Crystal, Space group, Theory, Result, measured
calcium tantalum sulfide CaTaS3, Cmcm, rev-vdW-DF2, volume 21 Å³/atom, -
cesium magnesium tin oxide Cs2MgSn3O8, R-3m, r²SCAN, density 5.28 g/cm³; energy above competing phases -31 meV/atom; cohesive energy 4.55 eV/atom, -
strontium iridium oxide Sr3Ir2O9, Cm, r²SCAN, largest atomic moment 0.94 μB; magnetisation 0.00 T; lead of parallel spins over the best other order -126 meV per magnetic atom, -
K4(SO4)Te, R3m, HSE, calculated band gap 3.2 eV, -
CrB-type CaSi, Cmcm, r2SCAN+rVV10, density 2.41 g/cm³; energy above competing phases -64 meV/atom; cohesive energy 4.14 eV/atom; states at Fermi level 0.38 per eV per atom, "density 2.39 g/cm³ (orthorhombic, 298 K)"
lithium barium tin oxide Li6BaSnO6, R-3m, GGA-PBE, calculated least direct gap 3.45 eV, -
Ba9Ni, R3m, r²SCAN, magnetic moment 0.0 μB/atom, -
manganese tantalum oxide Mn3Ta6O11, P-3m1, r²SCAN, density 9.74 g/cm³; energy above competing phases 41 meV/atom; cohesive energy 6.80 eV/atom, -